Simulation summary

crystal  case  theory  remark  result
hydroxylated anatase TiO2(001) slab with 4.7 terminally bound OH per nm² of surface  Ti atom (in C6H18N3O3Ti; bonded to 3 N, and to O of the surface) of the adsorbed product of the step O-Ti(NMe2)3* + O3 → O-Ti(NMe2)2(NMeCH2-OOOH)* (earlier: Ti(NMe2)4 binds at O-H and loses NMe2 as HNMe2), 0.78 nm⁻² coverage  HSE06 ΔSCF on r2SCAN+rVV10 geometries  not checked against measurements; the real surface's full reconstruction is left out; the product may have lower forms; less sure for a transition metal in a compound  core-level Ti 2p3/2 binding-energy shift (relative to Ti bonded to 4 N in gaseous Ti(NMe2)4) 0.87 eV
clean TiN(100) surface  surface Ti atom (bonded to H and 5 N; level with the adsorbate-free surface's top heavy atom) beside the adsorbed product of the step NH3 → NH2* + H* (NH3 dissociates at a bond to H), 0.86 nm⁻² coverage  RPBE ΔSCF on r2SCAN+rVV10 geometries  its lab check passed, but had no case like this; the program warned about the relaxation's electronic state; the product may have lower forms  XPS chemical shift of Ti 2p3/2 from the substrate component 0.16 eV